Mg3ZnSi4N8 (P1)
functional: optB88-vdW
theoretical VBM–CBM gap: 3.63 eV